Computed values

monoclinic Ge1 Hf1 O4 (P2₁/c) by PBEsol -> hole effective mass (harmonic mean over directions) 1.804 m₀
orthorhombic H1 I2 La1 (Cmcm) by r2SCAN+D3(BJ) -> hole effective mass (harmonic mean over directions) 1.838 m₀
monoclinic ordered W₀.₂Mo₀.₈Se₂ (Cm), ultrathin sheet, 2 layers by rVV10 -> hole effective mass (harmonic mean over directions) 1.267 m₀
orthorhombic La1 Li2 O4 Sb1 (Imma) by mBJ -> hole effective mass (harmonic mean over directions) 0.240 m₀
tetragonal Ba1 Bi1 Ca2 Pb1 S1 Sb1 (I4mm) by TASK -> hole effective mass (harmonic mean over directions) 0.390 m₀
MgCd3Zn2S6 (P31m) by r²SCAN -> hole effective mass (harmonic mean over directions) 0.528 m₀
monoclinic Hf1 Pt2 S2 Se4 (C2/m), ultrathin sheet, 1 layer by r2SCAN+D3(BJ) -> hole effective mass (harmonic mean over directions) 0.880 m₀
orthorhombic Cr1 F8 Mn2 Sr1 (Cmmm) by r²SCAN (remark: not the ground state; doubtful) -> hole effective mass (harmonic mean over directions) 3.388 m₀
monoclinic Al1 Cd1 Cu1 S3 (Cm) by PBEsol (remark: doubtful) -> hole effective mass (harmonic mean over directions) 0.445 m₀
tetragonal In1 N3 Sc2 (I4/mmm) by LDA (remark: doubtful) -> hole effective mass (harmonic mean over directions) 0.370 m₀
monoclinic Al2 As3 Ga3 P1 Sb1 (C2) by r²SCAN -> hole effective mass (harmonic mean over directions) 0.201 m₀, ΔE_mix vs. Imm2 Ga₃Al₂P₄Sb and Imm2 Ga₃Al₂As₄Sb 3.494 meV/atom
LaBiO2Se (P21/m) by PBEsol (remark: doubtful) -> hole effective mass (harmonic mean over directions) 0.810 m₀